Calculated properties

When YBi2O4Br [P4/mmm] is calculated with r2SCAN+rVV10, the calculated minimum direct band gap is 2.17 eV.
We ran r2SCAN on tetragonal TlBa₂O₃F [P4/nmm] and found that its E_form is -2.41 eV atom⁻¹.
When cubic ordered LiBr₀.₂₅Cl₀.₇₅ [Pm3̄m] is calculated with r2SCAN, the E_form is -1.97 eV atom⁻¹.
We ran r2SCAN on orthorhombic yttrium thorium boride YThB₄ [Immm] and found that its E_form is -0.51 eV atom⁻¹.
We ran PBE on Hf4Nb2O13 [P-1] and found that its calculated electronic band gap is 3.49 eV.
We ran HSE06+D3 on LaOSe [Cmce] and found that its calculated electronic band gap is 1.40 eV.
We ran r2SCAN+U+rVV10 on KMn2O3(OH) [P21/m] and found that its V/N is 11.0 Å³/atom.
We ran r2SCAN+rVV10 on triclinic BiAl₂SbO₆ [P1̄] and found that its E_form is -2.37 eV atom⁻¹.
When monoclinic protactinium vanadium oxide Pa₂VO₆ [C2/m] is calculated with r2SCAN+rVV10, the mean Li half-cell voltage on discharge to 0.05 V is 0.36 V, the lithium storage capacity with a lower cutoff voltage of 0.05 V is 528 mAh/g and the volume expansion on discharge to 0.05 V vs. Li metal is 85 %.
We ran r2SCAN on orthorhombic Ca₃SiH₂ [Cmcm] and found that its E_form is -0.58 eV atom⁻¹.
When rhombohedral potassium samarium oxide KSmO₂ [R3̄m] is calculated with r2SCAN+rVV10, the density ρ is 5.44 g cm⁻³ and the energy relative to competing phases is -141 meV atom⁻¹. As measured, it has a density of 5.43 g/cm³ (α-NaFeO2 type, powder, directly measured, not X-ray density).
We ran r2SCAN on monoclinic K(ClO₃)(O₂) [Cm] and found that its V/N is 17.2 Å³/atom.
We ran r2SCAN on tetragonal sodium magnesium nickel hydride NaMg₂NiH₅ [I4/mcm] and found that its V/N is 9.4 Å³/atom.
We ran r2SCAN+U on orthorhombic lithium vanadium chloride Li₂VCl₄ [Imma] and found that its V/N is 20.1 Å³/atom.
When monoclinic lithium iron dioxide [P2₁] is calculated with r2SCAN+U, the calculated electronic band gap is 3.42 eV.
When MoSi2-type OsAl₂ is calculated with PBE, the B0 is 190 GPa.
When tetragonal strontium manganese tin oxide Sr₃MnSnO₇ [I4mm] is calculated with r2SCAN+U, the net magnetization is 0.00 Bohr magnetons per atom.
We ran AFQMC on cohesion (with the RPA's size correction) on tetragonal lithium lead magnesium oxide Li₂PbMgO₄ [I4̄m2] and found that its cohesive energy from auxiliary-field quantum Monte Carlo is 4.40 eV atom⁻¹ and its fraction of the cohesive energy due to electron correlation is 42 %.
When trigonal Tl₂Pb₂Si₂O₇ [P3̄m1] is calculated with r2SCAN+rVV10, the density ρ is 7.62 g cm⁻³, the energy relative to competing phases is 5 meV atom⁻¹ and the atomization energy per atom is 5.14 eV atom⁻¹.
When orthorhombic europium beryllium silicide Eu₂BeSi₃ [Fmmm] is calculated with r2SCAN, the B0 is 71 GPa.
When monoclinic cerous phosphate [C2/m] is calculated with r2SCAN+U, the density ρ is 4.89 g cm⁻³ and the energy relative to competing phases is 46 meV atom⁻¹. In experiments on CePO4 (monazite, P21/c), the density is 5.22 g/cm³.
When orthorhombic chromium manganese carbide Cr₂MnC₂ [Pnma] is calculated with PBE, the shear modulus μ is 186 GPa and the elastic modulus is 470 GPa.
We ran r2SCAN+rVV10 on trigonal sodium palladium carbide Na₂PdC₂ [P3̄m1] and found that its density ρ is 3.33 g cm⁻³ and its atomization energy per atom is 4.42 eV atom⁻¹.
When hexagonal rubidium erbium zinc oxide RbErZnO₃ [P6₃/mmc] is calculated with HSE06 (remark: 4f levels left out), the calculated electronic band gap is 4.26 eV.